First-principles data

In-Zn-O in the amorphous phase (In:Zn at. ratio 2:1), O atom (bonded to 3 In and 1 Zn; 3.99 Å from the defect) at interstitial H (charge -1; as H on metal; nearest metals In at 1.9 Å, In at 1.9 Å, In at 2.5 Å, In at 3.1 Å and In at 3.4 Å) | LAK on r2SCAN geometries (remark: such values missed their lab check; a learned potential made the glass; the structure isn't a minimum in HSE06; usually not the lowest form at this charge; includes a lasting rearrangement of the glass; the sign means little, as η is near 1) | oxygen-17 quadrupolar coupling C_Q 2.41 MHz
In-Ga-O in the amorphous phase (In:Ga at. ratio 2:1), In atom (bonded to 5 O at 2.06 to 2.24 Å) (the higher in coupling of 2 such), defect-free, melt-quenched sample 4 | DFT-r2SCAN (remark: such values missed their lab check, which had only other elements; a learned potential made the glass) | QCC C_Q for In-115 333 MHz | quadrupolar asymmetry parameter η_Q 0.65
SiO2 on the polar planes of SiC (4H polytype), Si atom (bonded to 3 C at 1.83 to 1.88 Å and 1 N at 1.90 Å; bonded to the added N; 1.0 Å into the 4H-SiC from the interface at the Si face (0001) of 4H-SiC) at a C dangling bond (backed by three Si, a C adatom over a second-layer C) with N in place of the C (charge +2; 0.1 Å into the 4H-SiC from the interface at the Si face (0001) of 4H-SiC) in a stack | PBEsol ΔSCF on HSE06 geometries (remark: atoms' shifts narrowly missed their lab check; one small model of the interface; a final state kept from drawing electrons into an empty level; the frozen core made Si's shifts 12% too large in test molecules) | Si 2p core-level shift (CLS) referenced to the same atom in the defect-free cell 2.00 eV | initial-state Si 2p binding energy shift relative to the same atom in the defect-free structure 2.09 eV | core-hole screening contribution to the Si 2p shift with respect to the same atom in the absence of the defect -0.09 eV
Si on the Hf sublattice paired with a missing O atom at the 180° ferroelectric domain wall on (010) in polar orthorhombic (Pca2₁) HfO2, wall without tetragonal-mode reversal or polar-layer shift, moving with O kept inside its metal tetrahedron, one q = 0 complex per 53 Å² of wall, located at (0, 0, 0) and (0.25, -0.25, 0.25) in the non-polar parent cell, 3-fold O site | LDA on r2SCAN+rVV10 geometries (remark: not checked against measurements; may be far too low, as this method favours a form midway through the step) | DW migration barrier, defect-free, same wall area 0.191 eV
a Ge dangling bond (backed by two Si and one Ge) near the interface of SiO2 on relaxed Si0.5Ge0.5(001), 0.9 Å into the Si0.5Ge0.5 from interface 1, total charge -1, reaction: Ge-H + H in a bond of the channel → bare Ge + H2 | DFT-HSE06 (remark: one path at one site in one model; the bonds that change differ from those named; this method missed its lab check) | energy of the initial state relative to the neutral dangling bond alone, H2 in the gas and an electron at the conduction edge of Si0.5Ge0.5 -0.17 eV | energy of the transition state relative to the neutral dangling bond alone, H2 in the gas and an electron at the conduction edge of Si0.5Ge0.5 0.28 eV | energy of the final state relative to the neutral dangling bond alone, H2 in the gas and an electron at the conduction edge of Si0.5Ge0.5 -0.04 eV
the gas-phase dissociation GaCl2(hfac)⁺ → GaCl(hfac)⁺ + Cl, hfac: hexafluoroacetylacetonato | ωB97M-V//ωB97X-D3(BJ) (remark: not checked against measurements) | 0 K dissociation energy 1.55 eV
amorphous In-Ga-Zn-O (In:Ga:Zn = 1:4:1), O atom (bonded to 3 In and 1 Ga; 2.65 Å from the defect) at an O vacancy holding one H (charge -1; as H on metal; the missing O was bonded to 2 Ga; nearest metals Ga at 1.9 Å, Ga at 2.3 Å, Zn at 2.6 Å, Ga at 2.9 Å and Zn at 3.0 Å) | LAK on r2SCAN geometries (remark: such values missed their lab check; a learned potential made the glass; metals trap two of the electrons, and in HSE06 such forms are almost never as stable as charge +1) | oxygen-17 quadrupolar coupling C_Q 2.06 MHz
substrate-free ZrO2 film with a thickness of 6 cation layers, cut parallel to the (001) plane of the polar Pca21 crystal, polar c axis, 1 × 2 in-plane cell, 2 OH⁻/H⁺ pairs (OH⁻ added to the positive face, H⁺ to the negative face), La_Zr and F_O co-doping at 1 and 1 per 53 Å² cell, dopants in the middle layers | PBEsol on r2SCAN+rVV10 geometries (remark: not checked against measurements; includes a rearrangement of a face) | La incorporation energy from hexagonal La2O3 and HF with monoclinic ZrO2 and H2O formed -1.021 eV per La